First-principles data

HSE06 gives cubic NdSrBaSbO6 (space group F-43m) (remark: 4f levels left out) a computed band gap of 5.38 eV.
r2SCAN predicts that orthorhombic Hf24LiSi15 (space group Imm2) has a bulk modulus of 145 GPa.
r2SCAN gives orthorhombic Pb2Ca3O7 (space group Cmc21) a flatness of the equilibrium shape of 1.016, a share of the equilibrium shape on its main form of face of 28 % and a mean surface energy of the equilibrium shape of 1.05 J/m².
r2SCAN+rVV10 predicts that the (105) surface of Y2BC2 (space group I4/mmm) has a surface energy of 1.92 J/m2.
r2SCAN predicts that MAX-phase GaTi2C has an energy of formation of -0.85 eV/atom.
r2SCAN+rVV10 gives BaZr4S8 (space group R-3m) an energy of the cheapest swap of two unlike atoms of 4.04 eV.
PBE0 predicts that rhombohedral ordered Ba0.8Sr0.2HfO3 (space group R-3m) has a band gap by PBE0 of 5.96 eV.
r2SCAN+rVV10 gives rhombohedral bismuth triazide (Bi(N3)3) (space group R-3) an energy of formation of 0.54 eV/atom.
r2SCAN predicts that orthorhombic TlCdPd4Mg2 (space group Pbam) has a shear modulus of 33 GPa and a Young's modulus of 89 GPa.
r2SCAN predicts that Ca3Pd2Cu (space group Pnma) has a net moment of 0.00 μB/atom.
r2SCAN predicts that tetragonal Ni2TbSi2 (space group I4/mmm) has a density of 7.45 g/cm³, an energy above competing phases of -58 meV/atom and a states at Fermi level of 0.59 per eV per atom.
r2SCAN, from the Fermi surface gives Hf2Nb2Rh (space group I4/mmm) a mean plasma frequency of 4.88 eV.
r2SCAN predicts that rhombohedral SnIn2CdO6 (space group R3) has a bulk modulus of 165 GPa.
r2SCAN+rVV10 predicts that the (02-1) surface of Cd3Bi4Sb2 (space group P-1) has a work function of 4.08 eV.
r2SCAN+rVV10 predicts that monoclinic Nb4CaO8 (space group Cm) has a volume of 12.2 Å³/atom.
PBEsol predicts that orthorhombic Nb2TaB4(017) (space group Immm) has a work function of 4.17 eV.